First-principles data

PBE+D3(BJ) predicts that SrMgF4 (P4/mmm) has a calculated energy gap of 5.7 eV.
HSE06@PBE gives rock-salt LiBr (001) (Fm-3m) (13.5 Å slab) a calculated energy gap of 6.1 eV. Experiment gives bulk LiBr (rock salt, Fm-3m) a band gap of 7.6 eV (mostly low-temperature values).
GGA-PBEsol gives HfZrO4 (100) (P21) (10.1 Å slab) a calculated energy gap of 3.4 eV.
HSE06@PBE gives Ba2SrCl6 (P-62m) a calculated energy gap of 5.7 eV.
GW (G0W0 from PBEsol) gives half-Heusler NbCoSn a calculated energy gap of 1.0 eV.
r²SCAN gives Li4Cl3Br (010) (C2/m) (5.5 Å slab) a calculated energy gap of 5.1 eV.
GGA-PBEsol gives V2FePd (P4/mmm) a calculated energy gap of 0.0 eV.
GGA-PBEsol predicts that AlFe2Si (Fm-3m) has a calculated energy gap of 0.0 eV.
HSE06@PBE gives PbAs2O6 (P-31m) a calculated energy gap of 3.4 eV.
HSE predicts that the (11-20) surface of Mg2SSe (P3m1) (8.3 Å film) has a calculated energy gap of 4.0 eV.
HSE gives a sheet of ZrTe2 a calculated energy gap of 0.0 eV.
PBE+D3(BJ) predicts that Na2LiGa3S3Se3 (10-10) (P31m) (5.6 Å slab) (remark: doubtful: the cells may differ in a second way, such as a distortion that only some of them made, so their differences needn't come from the stated change) has a calculated energy gap of 2.1 eV.
r2SCAN+D4 gives ZnSb2 (001) (Pa-3) (6.6 Å slab) a calculated energy gap of 0.0 eV.
GGA-PBEsol predicts that YGa2N3 (Cmc21) has a calculated energy gap of 2.4 eV.
DFT-LDA gives the (100) surface of InGaAlAs3 (Imm2) (6.2 Å film) a calculated energy gap of 0.2 eV.
DFT-LDA predicts that a freestanding sheet of HfSn3S4Se4 has a calculated energy gap of 0.3 eV.
PBE0@PBE gives Si2CN4 (100) (Aea2) (8.3 Å slab) a calculated energy gap of 5.8 eV.
HSE06@PBE predicts that cubic AlSb (110) (17.4 Å slab) has a calculated energy gap of 1.2 eV. When bulk AlSb (cubic, F-43m) is measured, the band gap is 1.62 eV (298 K).
RPBE predicts that GaAlN2 (R-3m) has a calculated energy gap of 2.3 eV.
PBE+D4 gives KAgHN (R3m) a calculated energy gap of 0.0 eV.
revTPSS gives YScInN3 (I4mm) a calculated energy gap of 0.7 eV.
WC predicts that zinc-blende AlP has a calculated energy gap of 1.5 eV. Experiment gives it a band gap of 2.49 eV (zincblende, 0 K, indirect).
PBE+D3(BJ) gives the (100) surface of InAlN2 (Pna21) (14.4 Å film) a calculated energy gap of 0.9 eV. As measured, Al0.5In0.5N (alloy, wurtzite, P63mc) has an optical gap of 2.56 eV (film, sputtered on sapphire, degenerate n-type 10^20-10^21 cm-3, Burstein-Moss shifted).
HSE06@PBE predicts that Ga3P2As (11-20) (P3m1) (3.9 Å slab) has a calculated energy gap of 2.4 eV.